r2SCAN run on tetragonal InZnSr₄ (space group #123), -1.2% uniaxial strain along [001] finished: average strain perpendicular to the loading direction = 0.316 %
r2SCAN run on rhombohedral InCdPSe (space group #160), -3% uniaxial strain along [0001] finished: average strain perpendicular to the loading direction = 0.841 %
r2SCAN run on tetragonal TiHfSi (space group #129), +1.6% uniaxial strain along [110] finished: average strain perpendicular to the loading direction = -0.321 %
r2SCAN run on tetragonal Cu₂SrO₂ (space group #141), -1.6% uniaxial strain along [110] finished: average strain perpendicular to the loading direction = 0.491 %